First-principles data

[PET-MAD-S 1.6 (machine-learned potential)] orthorhombic AlInPSb in Pmm2, orthorhombic: lowest optical phonon at the zone centre (negative if imaginary) = 36.35 cm⁻¹
[BEEF-vdW] tetragonal CdK₂SiSe₄ in I-42m, tetragonal: lowest optical phonon at the zone centre (negative if imaginary) = 58.69 cm⁻¹